Simulation summary

According to HSE, Nb3 Sn2 V4 (No. 164) has a calculated bandgap of 0.00 eV.